Si (silicon), Al–N defect pair ($\mathrm{Al_{Si}}$–$\mathrm{N_{Si}}$), q = 0, C3v by PBEsol at r2SCAN's lattice -> average N–Si bond length (3 bonds of the defect N, 64-site supercell, single k-point) 1.974 Å, bond length r(Al–N) at the defect centre (64-site cell, one-point Brillouin-zone sampling) 2.106 Å
4H-silicon carbide (P6$_{3}$mc), N–vacancy defect pair ($\mathrm{N_{C}}$–$\mathrm{V_{Si}}$), 4H, q = -1, Cs symmetry by r2SCAN -> average distance between the defect N atom and 3 neighboring Si atoms 1.767 Å, total spin magnetic moment 2 μ_B
beta-silicon nitride, N interstitial ($\mathrm{N_{i}}$), charge state -3, C_3h symmetry by HSE06 at r2SCAN's lattice -> average distance between the defect N atom and 3 neighboring Si atoms 1.739 Å